Simulation summary

A pair made of magnesium at the hafnium position and nitrogen at the oxygen position in monoclinic hafnium(IV) oxide (P2₁/c) (charge 0, spin 1/2, on the O site with 3 Hf at a mean 2.08 Å, about C1 symmetry, nucleus: O with 1 N at 1.37 Å, 1 Mg at 2.16 Å and 1 Hf at 2.19 Å, 1.37 Å from the atom with the most spin) was studied in PBEsol on HSE06 geometries, where its Fermi contact hyperfine coupling a_iso of ¹⁷O equals -8.17 MHz, its anisotropic ¹⁷O hyperfine coupling constant b (A∥ = a + 2b) equals -33.4 MHz, its e²qQ/h for ¹⁷O equals -11.5 MHz and its site spin magnetisation (Voronoi-cell integration) equals 0.194 electrons.
Within r²SCAN on HSE06 geometries, Zn on Al's site next to interstitial H in alpha-Al2O3 (R-3c) (charge +2, spin 1, about C1 symmetry, nucleus: O with 4 Al at 1.88 to 2.03 Å, 4.46 Å from the atom with the most spin) (remark: in a test radical the isotropic part was over 25% off the all-electron value) is found to have a Fermi contact hyperfine coupling a_iso of ¹⁷O of -15.9 MHz and an anisotropic ¹⁷O hyperfine coupling constant b (A∥ = a + 2b) of -15.7 MHz.
A pair made of silicon at the zirconium position and titanium at the zirconium position in monoclinic zirconium(IV) oxide (charge -1, spin 1/2, about C1 symmetry, nucleus: O with 1 Ti at 2.12 Å and 3 Zr at 2.14 to 2.26 Å, 2.12 Å from the atom with the most spin) was studied in HSE06 hybrid DFT, where its Fermi contact hyperfine coupling a_iso of ¹⁷O equals 2.64 MHz, its anisotropic ¹⁷O hyperfine coupling constant b (A∥ = a + 2b) equals -2.18 MHz, its e²qQ/h for ¹⁷O equals -0.82 MHz, its quadrupole asymmetry parameter equals 0.37, its site spin magnetisation (Voronoi-cell integration) equals 0.015 electrons and its p-orbital spin population in the atom's PAW sphere equals 0.001 electrons.
A pair made of a silicon-on-hafnium antisite and a missing oxygen atom in hafnium(IV) silicate (I4₁/amd) (charge +1, spin 1/2, about Cs symmetry, nucleus: O with 1 Si at 1.62 Å and 2 Hf at 2.12 to 2.28 Å, 1.62 Å from the atom with the most spin, mean of 2 alike) was studied in HSE06 hybrid DFT (remark: this charge is never the stable one), where its Fermi contact hyperfine coupling a_iso of ¹⁷O equals -34.0 MHz, its anisotropic ¹⁷O hyperfine coupling constant b (A∥ = a + 2b) equals -9.39 MHz, its e²qQ/h for ¹⁷O equals -3.08 MHz, its quadrupole asymmetry parameter equals 0.74, its site spin magnetisation (Voronoi-cell integration) equals 0.055 electrons and its site-projected net spin of s character (PAW sphere) equals 0.004 electrons.